Simulation summary

Formula, Space group, System, Functional, Remark, Result
In2IBr, Amm2, 3 + 3 superlattice, DFT-PBEsol, -, Br–neighbour distance averaged over the 5 closest atoms 3.181 angstrom
AlInP2, "Pmc2_1, no. 26", -, PBE+D3, -, atomic volume 23.1 A^3/atom
TaNbMo2S8, Pm, 2 + 2 superlattice, rVV10, -, formation energy per atom -1.06 eV atom⁻¹
Li2NbBiO6, R-3, 1 + 1 superlattice, PW91, doubtful: it includes the strain energy of another functional's geometry, formation energy per atom -1.90 eV atom⁻¹
WCs2Br3Cl3, "R-3m, no. 166", "SL with (m, n) = (2, 2)", DFT-PBE, doubtful, average DOS within approximately ±0.4 eV of the Fermi level 0.817 states/eV per atom
vanadium(IV) telluride, -, "2D sheet, bilayer, parallel stacking, Te over V", PBE+D3(BJ), -, workfunction 4.55 eV
Ti4LiNaO6, "P-3m1, no. 164", "SL with (m, n) = (1, 1)", SevenNet-l3i5 (machine-learned potential), -, "c44 50.18 GPa; νH 0.350; longitudinal wave velocity of the polycrystalline aggregate 6.417 km s⁻¹; speed of sound (shear waves, polycrystal) 3.080 km s⁻¹; θD from elastic constants 479.9 K"
Hf2GeSiO8, "I-4, no. 82", -, DFT-r2SCAN, -, conduction-band effective mass 1.39 m0